{"compound": "hafnium dioxide (HfO2)", "space_group": "Pca21", "system": "Vac_O defect, charge +1, spin 1/2, on the O site with 3 Hf at a mean 2.10 Å, about C1 symmetry, nucleus: Hf with 6 O at 2.01 to 2.22 Å, 3.95 Å from the atom with the most spin", "method": "HSE06", "remark": "hardly checked against measurements for such a metal; the electron may be partly the host's own; the orbital term is left out, and may be large; the isotropic part lacks core polarization", "principal ¹⁷⁷Hf hyperfine value (smallest in size) [MHz]": 46.4, "principal ¹⁷⁷Hf hyperfine value (middle in size) [MHz]": 48.1, "principal ¹⁷⁷Hf hyperfine value (largest in size) [MHz]": 69.6}